AsCsK2 [Fm-3m, #225], (111)-oriented surface / r2SCAN+rVV10 / ionization potential (IP): 1.82 eV
zeta-V2O5 [C2/m], (201) surface / r2SCAN / ionization potential (IP): 8.66 eV
N3TaZr [Pnma, #62], (110)-oriented surface / r2SCAN / ionization potential (IP): 6.01 eV
K3MgHf2Ti2Te10 [P-1], (-112) surface / r2SCAN / ionization potential (IP): 4.34 eV
K4MgP2 [R-3m, #166], (10-11)-oriented surface / r2SCAN / ionization potential (IP): 2.33 eV
Cs4STe [P4/mmm, #123], (101)-oriented surface / r2SCAN / ionization potential (IP): 2.92 eV
PbSe2Sn [R-3m, #166], (10-14)-oriented surface / r2SCAN+rVV10 / ionization potential (IP): 4.23 eV
chalcopyrite As2BeSi, (110)-oriented surface / r2SCAN+rVV10 / ionization potential (IP): 5.45 eV
InO2Rb [I-42d, #122], (101)-oriented surface / r2SCAN+rVV10 / ionization potential (IP): 3.64 eV
CdTe [P4_2/mnm, #136], (100)-oriented surface / r2SCAN+rVV10 / ionization potential (IP): 5.70 eV; vs experiment: CdTe (F-43m): ionisation energy = 5.9 eV (photoemission threshold)
Al2Si2O7 [P-1], (010) surface / r2SCAN / ionization potential (IP): 7.92 eV
ScSbS3 [P21/m], (001) surface / r2SCAN+rVV10 / ionization potential (IP): 5.78 eV